First-principles data

Task: estimate the DFT (r2SCAN) result for Pb2Ni2BaO7 in I4/mmm (same cell size and shape as BaNi2Sn2O7).
Answer: minimum optical phonon frequency ω_min at the Γ point (imaginary modes negative) 73.74 cm^-1

Q: What does SevenNet-0 (machine-learned potential) give for CoSi in Pnma (uniaxial strain ∥ [010]: -0.5%)?
A: The minimum optical phonon frequency ω_min at the Γ point (imaginary modes negative) is 118.3 cm^-1.

Task: estimate the PET-MAD-S 1.6 (machine-learned potential) result for kotulskite (PdTe) in P6_3/mmc.
Answer: minimum optical phonon frequency ω_min at the Γ point (imaginary modes negative) 61.89 cm^-1

Task: estimate the DFT (r2SCAN) result for Li2GeSe3 in Imm2.
Answer: minimum optical phonon frequency ω_min at the Γ point (imaginary modes negative) 51.06 cm^-1